DFT results

We ran DFT-r2SCAN on a sheet of MoReSe4 and found that its WF is 4.5 eV.
When a freestanding sheet of tantalum palladium selenide (Ta2PdSe6) (uniaxially strained in-plane by +1.6%, normal to a shortest lattice vector, remaining dimensions unchanged) is calculated with DFT-PBEsol, the WF is 5.1 eV.
We ran DFT-HSE06 on a freestanding sheet of PbSTe (using the SnSTe cell parameters) (remark: doubtful: this k-mesh is coarse for a metal) and found that its WF is 5.5 eV.
We ran DFT-HSE06 on a sheet of TiSSe (remark: doubtful: the step to a band edge, which was taken from another method's bands, may not hold here) and found that its WF is 5.2 eV.
We ran DFT-PBE on a freestanding sheet of titanium tin sulfide (TiSnS4) (remark: doubtful) and found that its WF is 6.3 eV.
When a sheet of Ga2Te3 is calculated with DFT-r2SCAN, the WF is 5.3 eV.
We ran DFT-r2SCAN on a freestanding sheet of NbO2 (niobium(IV) oxide) and found that its WF is 7.1 eV.
When a freestanding sheet of manganese gallium aluminum sulfide (MnGaAlS4) (uniaxial strain εyy = +4.5%, y in-plane and ⊥ shortest lattice vector) is calculated with DFT-PBE (remark: doubtful), the WF is 3.7 eV.
We ran DFT-PBE on a freestanding sheet of FeCrO4 (ferrous chromate) (uniaxial strain εyy = +1.5%, y in-plane and ⊥ shortest lattice vector) and found that its WF is 7.0 eV.
We ran DFT-r2SCAN on a freestanding sheet of NiTe (nickel monotelluride) (in-plane strain: +1.2%, biaxial) and found that its WF is 4.6 eV.
We ran DFT-PBE on a sheet of Hf3SnSe2S6 and found that its WF is 6.3 eV.
When a sheet of NbSe2 is calculated with DFT-PBE, the WF is 5.5 eV.
When a freestanding sheet of niobium tungsten sulfide (NbWS4) (in-plane strain: +2.4%, biaxial) is calculated with AM05, the WF is 6.0 eV.
When a freestanding sheet of CuS (cupric sulfide) is calculated with DFT-PBE, the WF is 5.8 eV.
We ran DFT-PBE on a sheet of CuTe and found that its WF is 4.5 eV.
We ran r2SCAN+D3(BJ)-ATM on a sheet of TiSeTe (remark: doubtful) and found that its WF is 4.9 eV.